Computed values

crystal & case & functional & remark & result \\
\hline
clean Ru(0001) & surface Ru atom (bonded to 9 Ru, and to Cl of the adsorbate; level with the adsorbate-free surface's top heavy atom; one of 6 alike) beside reacted SOCl2 (split into OS (on Ru) and 2 × Cl (on Ru)), surface coverage 0.99 nm⁻² & RPBE ΔSCF on r2SCAN+rVV10 geometries & other products may be lower & binding energy of the Ru 3d5/2 photoemission line (zero at the Fermi level, calibrated using one measured line) 279.74 eV; Ru 3d5/2 binding energy shift relative to the substrate peak -0.26 eV \\
bare (110) face of RuAl & surface Ru atom (bonded to 6 Al and 4 Ru, and to Al of the adsorbate; level with the adsorbate-free surface's top heavy atom) beside reacted AlMeCl2 (split into CH3AlCl (on Ru) and Cl (on Al and Ru)), surface coverage 1.00 nm⁻² & r2SCAN ΔSCF on r2SCAN+rVV10 geometries & its lab check passed, but had no case like this; its calibration, in a metal, may not carry over; other products may be lower & binding energy of the Ru 3d5/2 photoemission line (zero at the Fermi level, calibrated using one measured line) 278.67 eV \\